Simulation summary

| Compound | Symmetry | Theory | Shear modulus of elasticity [GPa] | Young modulus [GPa] |
|---|---|---|---|---|
| B2PoF6 | P31, No. 144 | r2SCAN+rVV10 | 3 | 7 |